First-principles data

NaNdTi2O6 (#2)
functional: r2SCAN meta-GGA
density: 5.24 g/cm³
energy above competing phases: -15 meV/atom

Th2AsO3 (I4/mmm)
functional: r2SCAN meta-GGA
density: 9.21 g/cm³
cohesive energy: 7.29 eV/atom